bare (010) surface of NiSi (space group Pnma, b < a and b < c), C atom (bonded to H, 2 C and Co; one of 2 alike) of intact adsorbed CoCp(CO)2, adsorbed at an areal density of 0.89/nm²; r2SCAN+rVV10 (remark: the thin slab distorts; the surface is metastable, as it has a lower form; partly dissociated, with a bond stretched by over 18%; a bond of the surface opens); carbon–hydrogen bond length: 1.08 Å; C-C bond length (min): 1.42 Å; maximum C–C bond length: 1.51 Å; carbon–cobalt bond length: 2.04 Å; height above the topmost non-hydrogen atom of the adsorbate-free surface: 2.6 Å
gas-phase reaction AlH2(Me-amd) → AlH2(CH3NC(CH3)NCH2) + H, Me-amd: N,N'-dimethylacetamidinate; rev-vdW-DF2//PBE0-D3(BJ) (remark: not checked against measurements); reaction enthalpy at 298 K: 351.4 kJ mol⁻¹
NiSi₂ in Fm3̄m, cubic, free-standing 0.61 nm diameter [100] nanowire, modeled as a periodic Ni₄Si₈ cell of 12 atoms; r²SCAN (remark: partly reconstructed from the ideal cut; magnetic here, unlike the bulk, perhaps spuriously; another spin state competes); maximum magnetic moment per atomic site: 0.06 μ_B; lowest signed atom-resolved magnetic moment (positive along the largest moment): 0.00 μ_B; sum of local magnetic moments per 12-atom cell: 0.22 μ_B
gaseous Sn(allyl)2⁻, doublet, rearranged, anion of: bis(allyl)tin; ωB97X-D3(BJ); Sn-C distance (min.): 2.263 Å